Computed values

amorphous InGaZnO₄ quenched at 270 K/ps, O atom (bonded to 2 Ga and 1 Zn; 3.44 Å from the defect) at an O vacancy holding two H (charge 0; as two H on metals; the missing O was bonded to 2 In, 1 Ga and 1 Zn; nearest metals Ga at 1.8 Å, In at 2.2 Å, In at 2.3 Å, Zn at 2.3 Å and In at 3.6 Å) by DFT (r2SCAN) (remark: such values missed their lab check; a learned potential made the glass) → ¹⁷O quadrupole coupling C_Q (eQV_zz/h) 5.43 MHz, quadrupolar asymmetry 0.22